ωB97M-V//ωB97X-D3(BJ) gives the gas-phase dissociation Ni(CO)3(PMe3)⁺ → Ni(CO)2(PMe3) + CO⁺ (remark: not checked against measurements; the double hybrid and the other functionals disagree) a ΔE of dissociation at 0 K of 8.51 eV.
r²SCAN+rVV10 predicts that the band of the wag of NH2 bonded to Si (mixed with the Si-N stretch of NH2 bonded to Si; 2 modes per cell) at the reacting site after the step N-H* + HfCl4 → N-HfCl3* + HCl on α-cristobalite SiO₂(101) at a coverage of 4.9 NH₂ nm⁻² (1.6 nm² surface cell) (remark: not checked against measurements; one of several forms of this termination; the product may have lower forms; less sure, as it couples to atoms that were held) has an absolute IR intensity A per cell (E-field perpendicular to the surface) of 12 km/mol.
r²SCAN predicts that Mg-Zr co-doped wurtzite AlN with 8.33% Mg and 8.33% Zr on the cation sites ((0001) layer biaxially strained by -2%, one Al₄₀Mg₄Zr₄N₄₈ quasirandom cell, no configurational averaging) (remark: not checked against measurements) has an open-circuit longitudinal sound velocity along the c axis of 10.28 km s⁻¹.
LDA on rescaled PBEsol geometries gives the step along [011] on the Al-terminated (100) surface of AlRu (Pm3̄m) (unreconstructed, one layer high, from the vicinal (6 -1 1) surface with terraces 12.6 Å wide, second lowest-energy edge termination in PBEsol at midway chemical potentials, whose least coordinated atom is Al with 4 neighbours, with 1 more Al atom per period than the crystal and its terraces would have) (remark: such dipoles came out smaller than the few measured ones) a step dipole moment per repeat unit (positive when it reduces the work function) of -0.623 D.
r²SCAN+rVV10 gives one Si atom on free-standing monolayer h-BN with a single N vacancy (the relaxed defect's two sides differ, and one is called the upper) (remark: r2SCAN+rVV10 missed the one such barrier measured) an E(TS) − E(sheet) − E(free atom) for passage through the sheet of -2.14 eV and an energy relative to an adatom on the pristine sheet (at the transition state for passing through) of -1.40 eV.
DD-RSH-CAM gives Ti on the La site in hexagonal La₂O₃ a r_min(Ti–O), charge state q = -4 of 1.98 Å, a Ti off-site displacement, q = -4 of 0.45 Å, a r_min(Ti–O), charge state q = -5 of 1.93 Å and a Ti off-site displacement, q = -5 of 0.43 Å.
r²SCAN on r²SCAN+rVV10 geometries gives Mg in place of Hf at the 180° domain wall on (010) in polar orthorhombic (Pca21) HfO2 (with the tetragonal pattern reversed and the polar layers in register, which is locally Pbca, charge -2, defect at (0, 0, 0) of the non-polar parent's cell, one defect per 53 Å² of wall) (remark: not checked against measurements; uncorrected for its images' field, which can attract the wall) a defect–domain-wall binding energy (positive = attractive) of 0.041 eV and an abs(ΔE) between the two domains of 0.001 eV.
ωB97M-V//ωB97X-D3(BJ) predicts that the gas-phase dissociative ionization e⁻ + SnMe3(GeH3) → SnMe3 + GeH3⁺ + 2 e⁻ (remark: not checked against measurements) has a thermochemical onset at 0 K of 10.66 eV.
RPBE gives a Si dangling bond (backed by three N) near the interface of Si3N4 on the polar faces of GaN (5.1 Å into the amorphous Si3N4 from interface 2, the N face, (000-1), of GaN against Si3N4, total charge 0, reaction: Si• + HF → Si-F + H) (remark: one path at one site in one model; a higher saddle may be missing; more than one step, with one saddle converged; not checked against measurements) a barrier height for the reverse reaction of 0.34 eV.
r²SCAN predicts that a complex of a vacant N site and Si on the Ga site in α-GaN (M_tot = 1 μ_B at q = +3, M_tot = 0 μ_B at q = +2, metastable state at q = +2) (remark: one charge is never the lowest (negative U); the pair isn't bound at some charges; one charge would lose its carrier to a band; this method missed its lab check) has a (3+/2+) triple donor level above the valence band of -0.12 eV and a (3+/2+) triple donor level below the conduction band of 2.49 eV.
LDA on PBEsol geometries gives a random distribution of Si on the Co sublattice of CoSi₂ (Fm3̄m) (c = 2.9/100 per lattice site, or 9% relative to Co sites only) a N(EF) of 0.27 states/(eV atom).
PBEsol on HSE06 geometries predicts that P on Si's site next to a vacancy of N in beta-Si3N4 (P63/m) (charge -3, spin 1/2, on the N site with 3 Si at a mean 1.74 Å, about Cs symmetry, nucleus: Si with 3 N at 1.75 to 1.77 Å and 1 P at 2.16 Å, 2.16 Å from the atom with the most spin, mean of 2 alike) (remark: its atoms moved far from the named sites) has a Voronoi atomic spin population ρ of 0.048 electrons.
PBE0-D3(BJ)//ωB97X-D3(BJ) predicts that the gas-phase ion-pair formation e⁻ + SOF2 → SF2⁺ + O⁻ + e⁻ (remark: not checked against measurements) has a thermochemical onset at 0 K of 14.04 eV.
r²SCAN+rVV10 predicts that (2,4-dimethylpentadienyl)(ethylcyclopentadienyl)ruthenium adsorbed on Si(100)-(2×1), with one Cl on each dimer atom (coverage 0.85 × 10¹⁴ cm⁻², molecular state) (remark: not checked against measurements; the gap nearly closes, so it's sensitive to the cell and method) has an electronic adsorption energy ΔE_ads, exothermic negative of -0.64 eV.
LDA on rescaled PBEsol geometries gives the A-type step on the (111) surface of Ir (Fm3̄m) (1 ML high, unreconstructed) (remark: the same calculation in r2SCAN+rVV10 missed its lab check) a step-edge energy per unit length normalised by that of the close-packed B-type edge (triangular microfacet) of 1.11 and a formation energy per unit step length extrapolated to the non-interacting step limit from terrace widths between 6.3 and 13.3 Å of 272.9 meV/Å.
scalar-relativistic r²SCAN predicts that a free pair of neutral nitrogen and hafnium atoms (lowest state found, a positive value means Hf is the positive end of the dipole) has an electric dipole moment μ(r = 0.2 Å) of 1.01 D, an electric dipole moment μ(r = 0.25 Å) of 1.15 D, an electric dipole moment μ(r = 0.3 Å) of 1.12 D, an electric dipole moment μ(r = 0.35 Å) of 0.58 D, an electric dipole moment μ(r = 0.4 Å) of -0.16 D and an electric dipole moment μ(r = 0.45 Å) of -1.58 D.
PBE0-D3(BJ)/SMD//B3LYP-D4 gives the aqueous cleavage of the Si-Cl bond of Si(OSiH3)(OH)2-Cl (a cluster model of SiO2 with leftover Cl) by HF (3 additional explicit water molecules, 1 M etchant, associative mechanism) (remark: this method missed its lab check) a ΔGRC relative to isolated reactants (T = 25 °C) of 14.4 kJ/mol, a ΔG‡(TS1) relative to separated reactants (Si–F formation + 2 H transfers, 25 °C) of 45.7 kJ/mol, a Gibbs energy of the addition intermediate at 25 °C measured from the isolated reactants of 20.1 kJ/mol, a Gibbs free energy change ΔG on going from the separated reactants to the second TS (Si–Cl scission) at 25 °C of 21.8 kJ/mol and a relative Gibbs energy of the post-reaction complex (25 °C, separated reactants as zero) of -31.5 kJ/mol.
HSE06 on r²SCAN geometries predicts that an H atom (neighbours Ga at 1.59 Å (which has 3 O); nearest O at 2.56 and 2.68 Å) at an O vacancy holding one H (charge +1; as H on metal; the missing O was bonded to 1 In and 2 Ga; nearest metals Ga at 1.9 Å, Ga at 2.0 Å, In at 2.3 Å, In at 3.3 Å and Ga at 3.5 Å) in non-crystalline In-Ga oxide of metal composition In:Ga = 1:2 (remark: such values missed their lab check, which had only other elements; a learned potential made the glass) has a C_Q(²H) of 0.067 MHz and an EFG asymmetry parameter η of 0.11.
optB88-vdW//rev-vdW-DF2 predicts that the elementary step CH₄* + * → CH₃* + H* on Mo₅Si₃(110) with Si termination (remark: the same calculation in rev-vdW-DF2 missed its lab check) has an Ea from the adsorbed reactant of 1.19 eV and a transition-state energy referenced to the vapor-phase reactant of 1.00 eV.
PBEsol ΔSCF on r²SCAN+rVV10 geometries predicts that a surface Ru atom (bonded to H and 9 Ru, and to C of the adsorbate; 1.2 Å below the adsorbate-free surface's top heavy atom) beside intact adsorbed CH2 on (2×2)-O/Ru(0001) (0.25 ML, hcp hollow) (adsorbate coverage of 0.99 per nm²) has a Ru 3d5/2 core-level binding energy (CLBE, Fermi-level reference, aligned to one measured peak) of 279.74 eV and a XPS chemical shift of Ru 3d5/2 from the substrate component of -0.26 eV.
PBE0-D3(BJ) on r²SCAN+rVV10 geometries predicts that one H2O molecule in amorphous Si₄₀O₇₀ cell representing SiOₓ at x = 1.75 (most favorable site in one cell, center to nearest glass atom 2.71 Å before insertion, shortest contact after insertion 1.90 Å for H–O) (remark: not checked against measurements; the glass is a bond-switching model) has a solution energy E_sol (gas-phase reference, negative = bound) of -0.52 eV.
ωB97M-V//ωB97X-D3(BJ) gives the gas-phase dissociation ZnMe(OEt) → Zn(OEt) + CH3 (remark: not checked against measurements) a bond strength (BDE, 0 K) of 3.25 eV.
HSE06 on r²SCAN geometries predicts that Sc-substituted ZnO (P63mc, Zn-site dopant fraction 2.78%, dopant concentration 1.2×10²¹ cm⁻³) (non-SOC calculation, ordered array of neutral impurities, host at its undoped r2SCAN lattice constants) (remark: this method missed its lab check) has a calculated Eg(charged) − Eg(neutral) for the undoped host with as many extra electrons in jellium of -0.136 eV, an optical band gap widening (undoped host, same electron concentration, jellium background) of 1.223 eV, an electron optical mass in the jellium-doped pure host at equal carrier density of 0.437 m_e and an unscreened plasma energy Ep of the undoped host with an equal conduction-electron density on a uniform positive background of 1.93 eV.
transition-state theory on optB88-vdW//r²SCAN+rVV10 predicts that the reaction HfCl4 → HfCl3* + Cl* at a full inhibitor layer of 3-hexyne (bound by hexyne → C6H9* + ½ H2; 3.0 per nm²), less one molecule per cell, on bare Pt(111) slab (1.67 nm² surface unit cell, gas-phase pressure of 10 Pa) (remark: not checked against measurements; with estimated vibrations) has an Arrhenius activation energy of the surface reaction starting from the adsorbed state at 250 °C of 0.46 eV, a log10 k_fwd (k_fwd in s⁻¹, adsorbed reactant) at 250 °C of 8.7, a decadic logarithm of the reverse reaction rate constant, k in s⁻¹, at 250 °C of 11.7 and a log10 of the forward turnover frequency in s⁻¹ at 250 °C, neglecting the reverse reaction of 4.1.
r²SCAN+rVV10 gives a neutral Zn atom on Ga's site in clean GaAs(110) (1.35 nm² cell) an avg. Zn-host bond length (top atomic layer) of 2.40 Å, an average bond distance ⟨r⟩ to the surrounding host atoms for Zn in the second atomic plane of 2.47 Å, an average bond distance ⟨r⟩ to the surrounding host atoms for Zn in the third atomic plane of 2.44 Å, a mean length of the Zn atom's bonds to the host (in the fourth atomic layer) of 2.43 Å and an average bond length between a Zn atom in the sixth atomic layer and its host neighbors of 2.43 Å.
rev-vdW-DF2 predicts that Hf substitution at W paired with a neighbouring H adatom, free-standing 2D 2H-WS₂ (remark: the same atoms are lower as another defect; not checked against measurements) has a binding energy of the complex for neutral defects (> 0 is attractive) of 1.48 eV.
r²SCAN+rVV10 predicts that wurtzite GaN with O on 12.5% of the anion sites and compensating vacancies on 4.17% of the cation sites (stress-free, Ga46N42O6 cell, single domain) (remark: not checked against measurements) has a piezoelectric coefficient e33 of 0.81 C/m2, a piezoelectric coefficient e31 of -0.44 C/m2, a piezoelectric coefficient e15 of -0.32 C/m2 and an effective thin-film piezoelectric coefficient e31,f of -0.64 C/m2.
RPBE on rescaled rev-vdW-DF2 geometries predicts that Zr in place of one Al atom 4.7 Å below the Al-terminated θ-CuAl2(001) surface (remark: the same calculation in rev-vdW-DF2 missed its lab check on pure metals) has an E_sub (Zr replacing Al, solid Zr and Al as references) of -0.52 eV.
scalar-relativistic r²SCAN predicts that an isolated pair of neutral Ti and Fe atoms (lowest electronic state found, the interaction energy over the bare nuclei's repulsion) (remark: not checked against measurements) has a screening function Φ(R = 0.2 Å) of 0.259, a screening function Φ(R = 0.25 Å) of 0.198, a screening function Φ(R = 0.3 Å) of 0.152, a screening function Φ(R = 0.35 Å) of 0.119, a screening function Φ(R = 0.4 Å) of 0.0955 and a screening function Φ(R = 0.45 Å) of 0.0784.
ωB97M-V//ωB97X-D3(BJ) predicts that the gas-phase dissociation GeCp(OH)⁺ (rearranged) → Ge(OH) + Cp⁺ (remark: not checked against measurements) has a ΔE of dissociation at 0 K of 2.90 eV.
r²SCAN gives a Zn atom (bonded to 3 O and 1 H; to 4 O without the defect; 1.88 Å from the defect) at an O vacancy holding two H (charge 0; as two H on metals; the missing O was bonded to 2 In and 2 Zn; nearest metals In at 2.0 Å, Zn at 2.2 Å, In at 2.3 Å, Zn at 2.5 Å and Zn at 3.5 Å) in amorphous InGaZnO₄ with a low mass density of 5.53 g cm⁻³ (remark: not checked against measurements; a learned potential made the glass; with the core hole its sign may differ) a Zn 1s binding energy shift in the initial-state approximation, relative to the Zn mean in the pristine film of 0.56 eV and an initial-state contribution to the Zn 1s binding energy shift, referenced to the same atom with no defect present of 0.33 eV.
r²SCAN predicts that an O vacancy in amorphous In-Ga-Zn oxide (In:Ga:Zn = 1:1:4) (mean over O sites bonded to 1 In + 3 Zn) (remark: a learned potential made the glass; not checked against measurements) has an energy offset from the mean O site, q = +2 of -0.13 eV.